With TASK, we obtain for near-interfacial oxygen vacancy in the Al₂O₃/In₀.₅Ga₀.₅As(110) system (4.2 Å into the amorphous Al2O3 from interface 2, the lower (110) face of In0.5Ga0.5As against Al2O3, at a site bonded to 3 Al) (remark: one site in one model; shallow levels aren't counted; includes a wider rearrangement of the stack; a lower structure may be missing) an energetically favoured charge state with E_F at the top of the In₀.₅Ga₀.₅As valence band of 2 e and a lowest-energy charge state with the Fermi level at the In₀.₅Ga₀.₅As CBM of 0.00 e.
With harmonic transition-state theory on rev-vdW-DF2, we obtain for dissociation of adsorbed H₂O₂ into 2 adsorbed OH on Ir(111) at an O precoverage of 9.7 nm⁻² (slab cell with a surface area of 1.03 nm²) (remark: this method missed its lab check on clean surfaces' barriers; a structure isn't fully relaxed; the layer rearranges into a higher form than its reference, and a lower one may exist; the search may have missed a lower arrangement of the layer; any barrier to entering the layer is left out) a log10 of the probability of reaction per impinging gas molecule at 300 °C, provided the layer does not block it of -2.2.
With rev-vdW-DF2, we obtain for a single Na adatom on θ-TaN(0001), with a full layer of NH in the places of the next N (remark: the same calculation in r2SCAN+rVV10 missed its lab check on barriers; an idealized termination) an E_d (hopping, easiest direction) of 0.278 eV.
With RPBE//rev-vdW-DF2, we obtain for cleavage of Al(CH₃)₂BrCl* into Al(CH₃)₂Cl* + Br* on a D0₂₃ ZrAl₃(110) slab terminated by Al (remark: DFT didn't follow the whole path) an E_TS − E_IS, with the adsorbed reactant as initial state of 0.50 eV.
With rev-vdW-DF2, we obtain for Si₃H₈ adsorbed on silicon-terminated RhSi(011) with the MnP structure (lattice axes b < a < c) and a precoverage of 7.6 Cl per nm² (slab cell with a surface area of 1.58 nm²) (remark: an adsorbed state may be short-lived) a q_Bader(ads) of 0.02 e, an adsorption-induced work function change of 0.02 eV and a highest harmonic vibrational frequency of the adsorbate of 2160 cm⁻¹.
With transition-state theory on r2SCAN+rVV10, we obtain for the reaction AlCH3(g) + NH2* → NH(AlH(CH3))* (insertion in a surface bond) at a surface Al atom on H/AlN(0001), with the reaction site excluded from the H coverage (H coverage of 3/4 monolayer, adjacent Al-H group, surface supercell of 1.00 nm²) (remark: not checked against measurements; a lower path may exist; the path was followed in a higher electronic state; the surface has already gained unpaired spins; the surface rearranged as it relaxed) a base-10 logarithm of the rate constant (s⁻¹) at 1100 °C, with the adsorbed state as the initial state of 10.4, a base-10 logarithm of the rate constant (s⁻¹) at 1350 °C, with the adsorbed state as the initial state of 10.8 and a base-10 logarithm of the rate constant (s⁻¹) at 1600 °C, with the adsorbed state as the initial state of 11.1.
With r²SCAN, we obtain for a substitutional Ir impurity at the C site in orthorhombic Si₂CN₄ [Aea2] a nearest-neighbor Ir-N distance (charge state +2) of 1.71 Å, an Ir dopant offset from the lattice site at q = +2 of 1.09 Å, a nearest-neighbor Ir-N distance (charge state +1) of 1.72 Å, an Ir dopant offset from the lattice site at q = +1 of 0.87 Å, a nearest-neighbor Ir-N distance (charge state 0) of 1.73 Å and an Ir dopant offset from the lattice site at q = 0 of 1.17 Å.
With r²SCAN, we obtain for Ni migration by the interstitial mechanism in Cu2O [Pn-3m] (path: the lowest for long-range travel, charge 0) (remark: a rival form or path lies close; not checked against measurements) a volume of migration, defined as +∂E_m/∂p of -0.7 Å^3, a biaxial strain sensitivity of the activation energy for migration, (001) plane, tension positive, signed minimum over orientations of -22 meV/%, a strain derivative of the migration barrier for biaxial strain in the (001) plane (tensile positive), maximum over orientations of 16 meV/%, a lower limit over orientations of the slope of hopping barrier versus tensile strain, uniaxial loading along [110] of -50 meV/% and a highest change in migration barrier per unit tensile strain over all orientations, uniaxial stress along [110] of 41 meV/%.
Calculations on a free-standing (110) film of 6 cation layers cut from rutile (P42/mnm) TiO2 (2×1 cell, bare, doped with 1 Mg for Ti and 1 O vacancy per 38 Å² cell, dopants in the second cation layer) with r2SCAN+rVV10 (remark: not checked against measurements) yield a mean Δ bond vector, doped vs undoped, in cation layer 1 from the dopant-side face of 0.33 Å, a mean Δ bond vector, doped vs undoped, in cation layer 2 from the dopant-side face of 0.30 Å, a mean Δ bond vector, doped vs undoped, in cation layer 3 from the dopant-side face of 0.12 Å, a mean Δ bond vector, doped vs undoped, in cation layer 4 from the dopant-side face of 0.06 Å, a mean Δ bond vector, doped vs undoped, in cation layer 5 from the dopant-side face of 0.03 Å and a mean Δ bond vector, doped vs undoped, in cation layer 6 from the dopant-side face of 0.01 Å.
With harmonic transition-state theory on optB88-vdW//rev-vdW-DF2, we obtain for the elementary step CH₃CH(CH₃)NCCH₃* + * → CH₃C(CH₃)NCCH₃* + H* on NiAl(100) with Al termination (remark: the same calculation in rev-vdW-DF2 missed its lab check on barriers) a log₁₀ of the forward rate constant k_f (s⁻¹) at 200 °C of 4.2, a log₁₀ of the forward rate constant k_f (s⁻¹) at 300 °C of 5.7, a log₁₀ of the forward rate constant k_f (s⁻¹) at 400 °C of 6.7 and a log10(k_rev/s⁻¹) at 300 °C, per site at unit coverages of 7.3.
Calculations on a complex of a missing Si atom and a substitutional Ti impurity at the Hf site in hafnon (HfSiO₄) (charge -3, spin 1/2, about Cs symmetry, nucleus: Ti with 6 O at 1.75 to 2.39 Å, part of the defect, 3.73 Å from the atom with the most spin) with r2SCAN on HSE06 geometries (remark: not checked against measurements) yield a nuclear quadrupole coupling constant C_Q of ⁴⁷Ti of -22.5 MHz.
With ωB97X-D3(BJ), we obtain for the transition state of the gas-phase protolysis HfF4 + CH3CH(CH3)OH → Hf(CH3CH(CH3)O)F3 + HF (singlet path) a Hf-F distance (breaking bond) of 2.31 Å, a Mayer bond order for the Hf-F bond being cleaved of 0.33, a H-O distance (breaking bond) of 1.39 Å, a Mayer bond order for the H-O bond being cleaved of 0.24, a bond-forming Hf···O distance of 2.03 Å and a Hf–O Mayer bond order (forming bond) of 0.76.
With transition-state theory on RPBE with PBEsol's prefactor, we obtain for a single Co adatom on Cu(100) with Ru in a quarter of its top layer (remark: not checked against measurements; a lower route may have been missed; the slab's magnetism may be an artefact; the added element's arrangement is assumed; the prefactor is assumed, and may be tenfold off) an exchange rate per path with a surface atom at 25 °C of 12 s⁻¹, an exchange rate per path with a surface atom at 100 °C of 2500 s⁻¹, an exchange rate per path with a surface atom at 250 °C of 1.1e+06 s⁻¹ and an exchange rate per path with a surface atom at 400 °C of 3.4e+07 s⁻¹.
With HSE, we obtain for near-interface C_Si in SiO₂/4H-SiC (polar faces) (depth 2.3 Å in a-SiO₂ from interface 2 with the C face (0001̄) of 4H-SiC, site with 4 O neighbours) (remark: one site in one model) a M_tot (spin) for charge state +1 of 1 μ_B, a d_min of the C atom (bond to O, q = +1) of 1.268 Å, a net atomic charge on the C atom from IAO population analysis, charge state +1 of 0.83 e and a largest Hirshfeld-projected spin on any one atom, an O atom, charge state +1 of 0.87 μ_B.
Calculations on interstitial nitrogen just below the Al/Rh-terminated (110) surface of RhAl (N: 1.3 at./nm², strongest-binding site ≤ 2.15 Å deep) with RPBE on rescaled rev-vdW-DF2 geometries (remark: the same calculation in rev-vdW-DF2 missed its lab check on pure metals) yield a nitrogen absorption energy (gas reference: NH₃ minus 3/2 H₂, negative for exothermic uptake) of 3.12 eV and an energy referenced to nitrogen adsorbed on the surface of 1.66 eV.
With LDA, we obtain for layered hexagonal (held flat) Al0.67Sc0.33N with Ca on 4.17% of the cation sites and Hf on 4.17% of the cation sites (stress-free, one quasi-random Al28Sc16Hf2Ca2N48 cell) (remark: not checked against measurements) an a of 3.456 Å and a c-axis lattice parameter of 4.277 Å.
With ωB97X-D3(BJ), we obtain for the transition state of the gas-phase silylation Pt(acac)2 + SiH2Cl2 → Pt(SiHCl2)(acac) + Hacac (singlet path, step 1 of 2; Hacac: acetylacetone (enol), acac: acetylacetonate) an imag. freq. (abs. value) of 228 cm⁻¹, a d(Pt–H) of the additional bond between the reactants of 1.87 Å, a Mayer bond order of the additional Pt–H bond between the two reactants of 0.23 and a sum of Hirshfeld atomic charges Σq over the fragment from reactant 1 of 0.12 e.
Calculations on the C self-interstitial in cubic diamond (C) (spin state with total moment 1 μB for defect charge -1 and 0 μB for defect charge -2, metastable form of the defect at charge -2) with r²SCAN (remark: one charge would lose its carrier to a band) yield a total mass-weighted distortion ΔQ (-1/-2) of 0.21 amu^½ Å and a largest atomic displacement between the -1 and -2 charge states of 0.02 Å.
Calculations on a Zn atom (bonded to 4 O; 2.91 Å from the defect) at an O vacancy with one H 2.2 Å away (charge -1; as H on metal; the missing O was bonded to 2 In and 1 Zn; the metals nearest to the vacant site are Zn at 1.7 Å, In at 2.0 Å, In at 2.4 Å, Zn at 2.9 Å and Ga at 3.5 Å) in amorphous In-Ga-Zn oxide (In:Ga:Zn = 2:1:2) with HSE06 on r2SCAN geometries (remark: such values missed their lab check; a learned potential made the glass; metals trap two of the electrons, and in HSE06 such forms are almost never as stable as charge +1; the sign means little, as η is near 1) yield a ⁶⁷Zn C_Q of -14.6 MHz.
With ωB97M-V/C-PCM//B3LYP-D4, we obtain for the oxidation of the Si-Si bond in the SiH₃-SiH₃ cluster (a model for silicon) by the HO₂⁻ anion in aqueous medium (reactants plus 2 explicit H2O, etchant conc. 1 M, multistep oxidative route) (remark: this method missed its lab check; the change with temperature is unreliable) a log10 of the Eyring rate constant per bond (s⁻¹) at 80 °C and 1 M etchant of 4.6.
With PBEsol ΔSCF on HSE06 geometries, we obtain for a Si atom (bonded to 4 O at 1.60 to 1.80 Å; 3.3 Å from the defect's centre; 1.6 Å into the amorphous SiO2 from the interface) at an O vacancy with added H (charge +3; 0.3 Å into the amorphous InGaZnO4 from the interface) in a stack of amorphous SiO2 on amorphous InGaZnO4 (model 2) (remark: atoms' shifts narrowly missed their lab check; one small model of the interface; includes a wider rearrangement of the stack; atoms move off their sites; the passivant doesn't stay bonded at the defect; the frozen core made Si's shifts 12% too large in test molecules) a Si 2p binding energy shift with respect to the same atom without the defect of 1.43 eV, a contribution of initial-state effects to the silicon 2p XPS shift compared with the same atom without the defect of 1.32 eV and a ΔE_B^final(Si 2p), screening term only, vs. the same atom without the defect of 0.11 eV.
With r2SCAN-D4//ωB97X-D3(BJ), we obtain for the gas-phase dissociative electron attachment e⁻ + ScCl2(NMe2) → ScCl2 + NMe2⁻ (remark: not checked against measurements) a thermodynamic energy threshold E_thr at 0 K of 3.42 eV.
With r²SCAN, we obtain for an O atom (bonded to 2 In and 2 Zn at 1.96 to 2.54 Å) in amorphous oxide with a metal composition of In:Ga:Zn = 1:1:2 (undefected host, quenched structure no. 7) (remark: such values missed their lab check; a learned potential made the glass) a ¹⁷O C_Q of 1.98 MHz and an electric field gradient asymmetry parameter of 0.45.
With GGA-PBEsol, we obtain for the band of the antisymmetric C-H stretch of CH3 bonded to Ga (2 modes per cell) at the reacting site after the step AlMe2* → AlMe* + Me* (earlier: AlMe3 monomer dissociates at its bond to Me) on uncovered amorphous InGaZnO₄ (1.2 nm² per periodic cell) (remark: not checked against measurements; one small patch, and a learned potential made the glass; the product may have lower forms; rough, from few k-points) an infrared band strength per cell, summed over the two in-plane axes of 0.7 km/mol.